DFT results

compound, space group, case, method, remark, relative energy vs. the sphalerite-type polymorph [meV/atom]
AlSb, Cmcm, -, r2SCAN+D3(BJ), doubtful: it includes the strain energy of another functional's geometry, 251.8
rock-salt CdS, Fm-3m, started as Pmmn, DFT (PBEsol), -, 83.43
B1 ZnS, -, -, PET-MAD-S 1.6 (machine-learned potential), -, 312.1
wurtzite BP, -, -, DFT-LDA, -, 11.96
zinc oxide (ZnO), P6₃/mmc, -, vdW-DF-C09, doubtful: it relaxed to a cell whose proportions differ from the given one's by over 8%, 356.7
NiAs-type AlAs, P63/mmc, -, GFN1-xTB (tight binding), doubtful: it relaxed to a cell whose proportions differ from the given one's by over 8%, -42.08
hexagonal ZnSe, -, -, PBE+D4, -, 5.09
hexagonal GaP, -, -, DFT-LDA, doubtful: it includes the strain energy of another functional's geometry, 9.59
wurtzite GaAs, -, -, DFT (PBE), doubtful: it includes the strain energy of another functional's geometry, 12.96
InP, R-3m, -, GFN1-xTB (tight binding), -, 64.93